Computed values

| compound | functional | remark | result |
|---|---|---|---|
| the gas-phase reaction Pd(CO)3 → Pd(CO)2 + CO | a collision-limit estimate on PBE0-D3(BJ) | not checked against measurements | common logarithm of an upper bound on the high-pressure-limit rate constant in s⁻¹ at 200 °C 8.9; common logarithm of an upper bound on the high-pressure-limit rate constant in s⁻¹ at 300 °C 10.4; common logarithm of an upper bound on the high-pressure-limit rate constant in s⁻¹ at 400 °C 11.4 |
| gas-phase reaction PtF2 → PtF + F | a collision-limit estimate on ωB97M(2)//PBE0-D3(BJ) | not checked against measurements; spin-orbit coupling is treated only roughly | common logarithm of an upper bound on the high-pressure-limit rate constant in s⁻¹ at 200 °C -29.4; common logarithm of an upper bound on the high-pressure-limit rate constant in s⁻¹ at 300 °C -21.3; common logarithm of an upper bound on the high-pressure-limit rate constant in s⁻¹ at 400 °C -15.6 |
| gas-phase reaction Zn(GeH3)Cl → ZnCl + GeH3 | a collision-limit estimate on PBE0-D3(BJ) | not checked against measurements | common logarithm of an upper bound on the high-pressure-limit rate constant in s⁻¹ at 200 °C -13.3; common logarithm of an upper bound on the high-pressure-limit rate constant in s⁻¹ at 300 °C -7.9; common logarithm of an upper bound on the high-pressure-limit rate constant in s⁻¹ at 400 °C -4.1 |
| gas-phase reaction ZrCl3(NEt2) → ZrCl2(NEt2) + Cl | a collision-limit estimate on PBE0-D3(BJ) | not checked against measurements | common logarithm of an upper bound on the high-pressure-limit rate constant in s⁻¹ at 200 °C -36.3; common logarithm of an upper bound on the high-pressure-limit rate constant in s⁻¹ at 300 °C -27.0; common logarithm of an upper bound on the high-pressure-limit rate constant in s⁻¹ at 400 °C -20.4 |
| gas-phase reaction ZrMe2 → ZrMe + Me | a collision-limit estimate on r²SCAN-D4//PBE0-D3(BJ) | not checked against measurements; a ground state's spin is unsure | common logarithm of an upper bound on the high-pressure-limit rate constant in s⁻¹ at 200 °C -14.3; common logarithm of an upper bound on the high-pressure-limit rate constant in s⁻¹ at 300 °C -8.8; common logarithm of an upper bound on the high-pressure-limit rate constant in s⁻¹ at 400 °C -5.0 |
| gas-phase reaction PbF → Pb + F | a collision-limit estimate on PBE0-D3(BJ) | not checked against measurements; spin-orbit coupling is treated only roughly | common logarithm of an upper bound on the high-pressure-limit rate constant in s⁻¹ at 200 °C -27.7; common logarithm of an upper bound on the high-pressure-limit rate constant in s⁻¹ at 300 °C -20.4; common logarithm of an upper bound on the high-pressure-limit rate constant in s⁻¹ at 400 °C -15.2 |
| gas-phase reaction CuCl(PMe3) → CuCl + PMe3 | a collision-limit estimate on ωB97M(2)//PBE0-D3(BJ) | not checked against measurements | common logarithm of an upper bound on the high-pressure-limit rate constant in s⁻¹ at 200 °C -8.9; common logarithm of an upper bound on the high-pressure-limit rate constant in s⁻¹ at 300 °C -4.3; common logarithm of an upper bound on the high-pressure-limit rate constant in s⁻¹ at 400 °C -1.0 |
| the gas-phase reaction [HfCl4]2 → 2 HfCl4 | a collision-limit estimate on PBE0-D3(BJ) | not checked against measurements; at the collision or kT/h limit | common logarithm of an upper bound on the high-pressure-limit rate constant in s⁻¹ at 200 °C 13.0 |
| gas-phase reaction [BaMe2]2 → 2 BaMe2 | a collision-limit estimate on r²SCAN-D4//PBE0-D3(BJ) | not checked against measurements | common logarithm of an upper bound on the high-pressure-limit rate constant in s⁻¹ at 200 °C -1.6; common logarithm of an upper bound on the high-pressure-limit rate constant in s⁻¹ at 300 °C 2.1; common logarithm of an upper bound on the high-pressure-limit rate constant in s⁻¹ at 400 °C 4.7 |
| gas-phase reaction MgCpBr → MgCp + Br | a collision-limit estimate on r²SCAN-D4//PBE0-D3(BJ) | not checked against measurements | common logarithm of an upper bound on the high-pressure-limit rate constant in s⁻¹ at 200 °C -29.0; common logarithm of an upper bound on the high-pressure-limit rate constant in s⁻¹ at 300 °C -21.1; common logarithm of an upper bound on the high-pressure-limit rate constant in s⁻¹ at 400 °C -15.5 |
| gas-phase reaction S(OiPr)2 → S(OiPr) + OiPr | a collision-limit estimate on r²SCAN-D4//PBE0-D3(BJ) | not checked against measurements | common logarithm of an upper bound on the high-pressure-limit rate constant in s⁻¹ at 200 °C -7.1; common logarithm of an upper bound on the high-pressure-limit rate constant in s⁻¹ at 300 °C -2.3; common logarithm of an upper bound on the high-pressure-limit rate constant in s⁻¹ at 400 °C 1.1 |
| the gas-phase reaction Hf(NMe2)3(OEt) → Hf(NMe2)2(OEt) + NMe2 | a collision-limit estimate on CCSD(T)//PBE0-D3(BJ) | not checked against measurements | common logarithm of an upper bound on the high-pressure-limit rate constant in s⁻¹ at 200 °C -23.9; common logarithm of an upper bound on the high-pressure-limit rate constant in s⁻¹ at 300 °C -16.4; common logarithm of an upper bound on the high-pressure-limit rate constant in s⁻¹ at 400 °C -11.1 |